| Crystal | System | Functional | Result |
|---|---|---|---|
| monoclinic hafnium(IV) oxide | Ti_{Hf}–Si_{Hf} pair, charge -1, C1 symmetry, atom: the defect's Si, with 4 O and 1 Ti as neighbours | r²SCAN | maximum eigenvalue of the atom's 3×3 on-site Hessian block (all other atoms frozen) 41.4 eV/Å²; middle eigenvalue of the on-site force-constant matrix with all other atoms held fixed 39.9 eV/Å²; lowest eigenvalue of the single-atom Hessian (all other atoms frozen) 26.2 eV/Å² |
| wurtzite aluminium nitride | Ge_{Al}–C_{N} pair, charge 0, Cs symmetry, atom: the defect's C, with 1 Ge and 3 Al as neighbours | r²SCAN | maximum eigenvalue of the atom's 3×3 on-site Hessian block (all other atoms frozen) 29.7 eV/Å²; middle eigenvalue of the on-site force-constant matrix with all other atoms held fixed 24.4 eV/Å²; lowest eigenvalue of the single-atom Hessian (all other atoms frozen) 22.5 eV/Å² |
| zinc blende aluminium arsenide | Hᵢ–V_{Al} pair, charge -2, C3v symmetry, atom: the defect's H, with 1 As as neighbours | r²SCAN | maximum eigenvalue of the atom's 3×3 on-site Hessian block (all other atoms frozen) 17.2 eV/Å²; middle eigenvalue of the on-site force-constant matrix with all other atoms held fixed 0.99 eV/Å²; lowest eigenvalue of the single-atom Hessian (all other atoms frozen) 0.98 eV/Å²; H − D isotopic difference in harmonic zero-point vibrational energy (ZPVE) 57 meV |
| diamond-cubic germanium | Fᵢ–Al_{Ge} pair, at the measured lattice, charge -2, C3v symmetry, atom: the defect's F, with 1 Al and 9 Ge as neighbours | r²SCAN | maximum eigenvalue of the atom's 3×3 on-site Hessian block (all other atoms frozen) 11.9 eV/Å²; middle eigenvalue of the on-site force-constant matrix with all other atoms held fixed 3.89 eV/Å²; lowest eigenvalue of the single-atom Hessian (all other atoms frozen) 3.86 eV/Å² |
| hexagonal lanthanum sesquioxide | Ge_{La}–Al_{La} pair, charge -3, at a 4-fold site of O, C1 symmetry, atom: the defect's Al, with 4 O as neighbours | r²SCAN | maximum eigenvalue of the atom's 3×3 on-site Hessian block (all other atoms frozen) 30.2 eV/Å²; middle eigenvalue of the on-site force-constant matrix with all other atoms held fixed 24.3 eV/Å²; lowest eigenvalue of the single-atom Hessian (all other atoms frozen) 20.0 eV/Å² |